Simulation summary

[r2SCAN + SOC] LuPt2B (space group #180) (remark: The undoped crystal's own electrons and holes change the coefficient by 10 μV/K or more up to 10²¹ per cm³ at 300 K, up to 10²¹ at 600 K and up to 10²¹ at 900 K, and the second set's often at heavier doping and lower temperature too. Those values, of which some even have their sign reversed, hang on the overlap, and on giving electrons and holes the same relaxation time. r2SCAN can close a real gap. HSE06 gives these bands no gap): undoped Seebeck coefficient at 300 K = 14 μV K⁻¹, undoped Seebeck coefficient at 600 K = 5 μV K⁻¹, undoped Seebeck coefficient at 900 K = -11 μV K⁻¹